DFT results

Compound & Symmetry & Theory & Volume [Å³/atom] \\
\hline
AsSe$_5$TiTl & No. 2 & AM05 & 29.3 \\